Q: What does r2SCAN+U give for Ba2Cu2NiF12 (space group P-1)?
A: The gap slope with pressure is -31.1 meV/GPa, the computed gap slope with log volume is 1.85 eV, the computed least direct gap slope with log volume is 1.73 eV, the log moment slope with log volume is 0.14 and the hydrostatic bulk modulus is 59.3 GPa.

Task: estimate the r²SCAN result for SrBiCuS3 (space group Pnma, orthorhombic).
Answer: gap slope with pressure -23.2 meV/GPa, computed gap slope with log volume 1.18 eV, computed least direct gap slope with log volume 1.18 eV and hydrostatic bulk modulus 50.8 GPa

Task: estimate the r²SCAN result for Sc2Se2S (space group Immm).
Answer: gap slope with pressure -57.8 meV/GPa, computed gap slope with log volume 3.10 eV, computed least direct gap slope with log volume 0.06 eV and hydrostatic bulk modulus 53.7 GPa

Task: estimate the r²SCAN result for LiC2O2 (space group C2/m, monoclinic).
Answer: gap slope with pressure -25.9 meV/GPa, computed gap slope with log volume 0.91 eV, computed least direct gap slope with log volume 0.35 eV and hydrostatic bulk modulus 35.2 GPa